When Sr3Ta2TiO9 (space group P-3m1) is calculated with MACE-MPA-0 (machine-learned potential), the Voigt–Reuss–Hill shear modulus is 82.29 GPa, the polycrystalline Young's modulus (Hill) is 212.9 GPa, the stiffness matrix element C11 is 275.1 GPa, the stiffness matrix element C12 is 111.6 GPa, the stiffness matrix element C13 is 128.3 GPa and the stiffness matrix element C33 is 262.0 GPa.

When a slab cut parallel to the (010) plane of Ta₂NbP (ca. 14 Å thick, in the ordered crystal's own setting, outermost Nb sites occupied by V) is calculated with DFT (PBEsol), the calculated bandgap energy is 0.00 eV.

When a slab cut parallel to the (100) plane of ordered In₀.₂₅Ga₀.₇₅ (approximately 8 Å in thickness, {110}-oriented in the parent tetragonal frame, palladium in place of the outermost gallium) is calculated with DFT (PBEsol), the mean density of states in a window of roughly ±0.2 eV centred on E_F is 0.431 states/eV per atom.

We ran hybrid DFT (HSE06) on CdSiPAs (space group Cc) and found that its shortest nearest-neighbor distance is 2.260 Å.

When the (110) facet of calcium pyroniobate (space group #12) (thickness t = 16.4 Å) is calculated with hybrid DFT (HSE06), the E_vac − E_CBM is 2.25 eV.

We ran DFT (PBEsol) on the (010) facet of Zr₂Ti₃Ge₄ (space group #14) (thickness t = 10.3 Å) and found that its mean density of states in a window of roughly ±0.2 eV centred on E_F is 0.792 states/eV per atom.

When Pb₃Hg₃SeTeS₄ (space group #8) is calculated with DFT (r2SCAN), the formation energy is -0.31 eV per atom.

When the (110) facet of post-perovskite calcium tin oxide (thickness t = 9.0 Å) is calculated with DFT (LDA) (remark: doubtful: it includes the strain energy of another functional's geometry), the E_surf is 1.73 J m⁻².

When Fe5Al3B2 (space group P4/mbm) is calculated with hybrid DFT (HSE06), the mean density of states in a window of roughly ±0.4 eV centred on E_F is 0.256 states/eV per atom, the spin polarization P close to the Fermi level is -21.74 % and the maximum local spin moment is 2.453 μ_B.

We ran HSE12s on the (110) facet of MgAg₈Sn₂ (space group #12) (thickness t = 11.8 Å) and found that its mean density of states in a window of roughly ±0.2 eV centred on E_F is 0.297 states/eV per atom.

When Mg₂Si₃O₈ (space group #12) is calculated with hybrid DFT (HSE06), the calculated bandgap energy is 7.39 eV.

We ran DFT (r2SCAN) on the (112̄0) facet of NiAgCu₄Al₂ (space group #160) (thickness t = 10.3 Å) and found that its average distance from each atom to its closest neighbor is 2.468 Å, its film thickness measured between the outermost atomic centers is 8.778 Å and its shortest nearest-neighbor distance is 2.395 Å.

When a neutral N interstitial in Ta6NbN7 (space group Amm2) (28-atom cell, from the pure elements) is calculated with PET-MAD-S 1.6 (machine-learned potential), the formation energy E_f is 4.76 eV.

When the (110) facet of Mn₂IrSi (space group #216) (thickness t = 6.1 Å) is calculated with DFT (PBEsol) (remark: doubtful), the E_surf is 2.44 J m⁻².

We ran r2SCAN+rVV10 on a neutral C-on-N antisite defect (CN) in Ti₆CN₂O₃ (space group #2) (vs. pure elements, 36 atoms/cell) and found that its formation energy E_f is 1.50 eV.

When Y3Ag2Al (space group P-3m1) is calculated with r2SCAN+SOC, the formation energy is -0.39 eV per atom.